* monoclinic ordered Sr0.2Ca0.8S in C2/m, (010) face, 8.1 Å thin film: HISS theoretical energy band gap 3.65 eV
* Mo2ReSSe5 in Cm: rVV10 theoretical energy band gap 0.00 eV
* orthorhombic ordered CdS0.5Se0.5 in Pmmn, (100) face, 3.9 Å thin film: r2SCAN+D3(BJ)-ATM theoretical energy band gap 1.33 eV
* monoclinic AuCuIn2Te4 in C2: CAM-B3LYP theoretical energy band gap 2.85 eV
* YbAgIn2 in Cmcm: AM05 (remark: 4f levels left out) theoretical energy band gap 0.00 eV
* tetragonal RuIr4 in I4/m: HSE12 theoretical energy band gap 0.00 eV
* ScAlO3 (scandium orthoaluminate), (010) surface slab, slab thickness of about 8 Å, surface indexed in the ordered cell: DFT (PBEsol) theoretical energy band gap 3.64 eV
* monoclinic VTe2 in C2/m, sheet, 2 layers: HSE03 theoretical energy band gap 0.00 eV
* Pd2Sn in Pnma: mBEEF theoretical energy band gap 0.00 eV; vs observed: band gap = 0 eV (C37, a metal, no gap)
* orthorhombic InGaAlP3 in Cmc2_1, (110) face, 7.7 Å thin film: HSE06 hybrid DFT theoretical energy band gap 2.54 eV
* Zr8Au in I4/mmm, (110) surface, 13.5 Å film: HISS theoretical energy band gap 0.00 eV
* orthorhombic CaAu2Al in Pnma, (100) face, 3.7 Å thin film: DFT-LDA theoretical energy band gap 0.00 eV
* monoclinic Y4PdNi in C2/c, (001) face, 10.2 Å thin film: GAM theoretical energy band gap 0.00 eV
* monoclinic ordered Mg0.5Zn0.25Cd0.25Te0.25Se0.75 in Cm: HSE06 hybrid DFT theoretical energy band gap 1.98 eV
* AuIn8Bi2, (100) surface slab, ~8 Å thick, indexed on the ordered crystal's axes, outermost In replaced by Ag: v2-sregTM theoretical energy band gap 0.00 eV
* trigonal Rb2PtC6N6 in P-31m: r2SCAN meta-GGA theoretical energy band gap 6.06 eV